Simulation summary

## FeRh<sub>2</sub>Pb (I4/mmm)
DFT-r2SCAN results
D(E) averaged from about 0.4 eV below to about 0.4 eV above E<sub>F</sub>: 0.468 states/eV per atom
spin polarization near the Fermi level: -38.79 %
highest Γ-point phonon frequency of the simulation cell: 210.4 cm⁻¹
highest spin moment of any atom: 3.406 Bohr magnetons

## SrPd<sub>5</sub> (P6/mmm)
vdW-DF2 results
D(E) averaged from about 0.4 eV below to about 0.4 eV above E<sub>F</sub>: 0.981 states/eV per atom